CoNiB (Fmmm); r2SCAN; elastic shear modulus 125 GPa; Young's modulus of elasticity 323 GPa
rhombohedral TeS$_{2}$ (R$\bar{3}$m, rhombohedral); r²SCAN+D4; elastic shear modulus 17 GPa; Young's modulus of elasticity 42 GPa
MgGeAs2 (I-42d); r2SCAN; elastic shear modulus 29 GPa; Young's modulus of elasticity 76 GPa
triclinic Sn$_{5}$AlNa (P1, triclinic); r²SCAN+rVV10; elastic shear modulus 22 GPa; Young's modulus of elasticity 56 GPa
NaLi5P2 (P4/mmm); r²SCAN+rVV10; elastic shear modulus 38 GPa; Young's modulus of elasticity 88 GPa
orthorhombic Be$_{3}$CuBS$_{5}$ (C222$_{1}$, orthorhombic); r2SCAN; elastic shear modulus 70 GPa; Young's modulus of elasticity 172 GPa
trigonal In$_{2}$S$_{3}$ (P3$_{1}$12, trigonal); r2SCAN; elastic shear modulus 31 GPa; Young's modulus of elasticity 76 GPa
cubic Ir$_{6}$Ba$_{4}$O$_{19}$ (I23, cubic); r2SCAN; elastic shear modulus 48 GPa; Young's modulus of elasticity 128 GPa
orthorhombic NiSiSe (Pca2$_{1}$, orthorhombic); r²SCAN+rVV10; elastic shear modulus 83 GPa; Young's modulus of elasticity 205 GPa
Pd3SnO8 (P2); r2SCAN; elastic shear modulus 91 GPa; Young's modulus of elasticity 239 GPa
CaPb4Te5 (I4/m); r²SCAN+rVV10; elastic shear modulus 26 GPa; Young's modulus of elasticity 65 GPa
hexagonal TaHfMgN$_{3}$ (P6$_{3}$mc, hexagonal); r2SCAN; elastic shear modulus 172 GPa; Young's modulus of elasticity 418 GPa
monoclinic ordered TlAgTe$_{0.5}$S$_{0.5}$ (P2$_{1}$/m, monoclinic); r2SCAN; elastic shear modulus 11 GPa; Young's modulus of elasticity 30 GPa
hexagonal Sr$_{2}$NO$_{6}$H$_{3}$ (P$\bar{6}$2m, hexagonal); r2SCAN; elastic shear modulus 21 GPa; Young's modulus of elasticity 56 GPa
tetragonal MoMnO$_{4}$ (I4$_{1}$/a, tetragonal); r²SCAN+U; elastic shear modulus 25 GPa; Young's modulus of elasticity 70 GPa
trigonal Ta$_{6}$Al$_{2}$O$_{11}$ (P$\bar{3}$m1, trigonal); r2SCAN; elastic shear modulus 108 GPa; Young's modulus of elasticity 279 GPa
La3Ac4Po8 (R-3m); r²SCAN+rVV10; elastic shear modulus 22 GPa; Young's modulus of elasticity 56 GPa
cubic ordered Mg$_{0.25}$Zn$_{0.75}$O (Pm$\bar{3}$m, cubic); r2SCAN; elastic shear modulus 88 GPa; Young's modulus of elasticity 229 GPa
Cs2HgSiTe4 (C2/c); r²SCAN+rVV10; elastic shear modulus 5 GPa; Young's modulus of elasticity 14 GPa
tetragonal Ga$_{5}$AgS$_{8}$ (P$\bar{4}$2m, tetragonal); r2SCAN; elastic shear modulus 23 GPa; Young's modulus of elasticity 59 GPa
trigonal Be$_{3}$Ni$_{2}$Ge (P$\bar{3}$m1, trigonal); r2SCAN; elastic shear modulus 56 GPa; Young's modulus of elasticity 152 GPa
rhombohedral MoInO$_{2}$ (R$\bar{3}$m, rhombohedral); r²SCAN+U; elastic shear modulus 43 GPa; Young's modulus of elasticity 116 GPa
hexagonal MoS$_{2}$ (P6$_{3}$/mmc, hexagonal); LDA; elastic shear modulus 45 GPa; Young's modulus of elasticity 108 GPa; vs observed: Young's modulus = 200 GPa (bulk, approximate)
CaAgNiReO6 (P21); r²SCAN+U; elastic shear modulus 62 GPa; Young's modulus of elasticity 164 GPa
Zn2GeAs2I2 (P-4m2); r²SCAN+rVV10; elastic shear modulus 18 GPa; Young's modulus of elasticity 44 GPa
Rh6VO4(PO4)5 (Imm2); r2SCAN; elastic shear modulus 69 GPa; Young's modulus of elasticity 173 GPa
tetragonal Ir$_{4}$BaB$_{4}$ (P4$_{2}$/n, tetragonal); r2SCAN; elastic shear modulus 90 GPa; Young's modulus of elasticity 236 GPa
tetragonal ScNb$_{2}$MoC$_{3}$H (P4/mmm, tetragonal); PBEsol; elastic shear modulus 182 GPa; Young's modulus of elasticity 445 GPa
orthorhombic BiTlPt$_{2}$Ba$_{6}$ (Amm2, orthorhombic); r²SCAN+rVV10; elastic shear modulus 11 GPa; Young's modulus of elasticity 28 GPa
tetragonal VPtO$_{4}$ (I4$_{1}$md, tetragonal); r²SCAN+U; elastic shear modulus 107 GPa; Young's modulus of elasticity 283 GPa
orthorhombic GeSb$_{4}$Te$_{6}$I$_{2}$ (C222$_{1}$, orthorhombic); r2SCAN; elastic shear modulus 14 GPa; Young's modulus of elasticity 34 GPa
TiTa7 (R-3m); PBEsol; elastic shear modulus 59 GPa; Young's modulus of elasticity 161 GPa